Q: What does r2SCAN+rVV10 give for the (001) surface of IrGe (Pnma) (6.3 Å film) (remark: doubtful: the average over energy may be far from the value at the Fermi level itself, and can even change the other way)?
A: The DOS near EF (about ±0.2 eV) is 0.425 states/eV per atom.

Task: estimate the r2SCAN result for a (110)-oriented surface of orthorhombic ScTaGe4 (F222) (8.8 Å thick layer).
Answer: DOS near EF (about ±0.2 eV) 0.505 states/eV per atom

Q: What does PBE give for a (100)-oriented surface of orthorhombic Ru2CuAl (Pmn2_1) (6.5 Å thick layer)?
A: The DOS near EF (about ±0.2 eV) is 0.841 states/eV per atom.

Task: estimate the r2SCAN+rVV10 result for orthorhombic ordered W0.5Mo0.5Ge0.5Si1.5 (Amm2).
Answer: DOS near EF (about ±0.2 eV) 0.074 states/eV per atom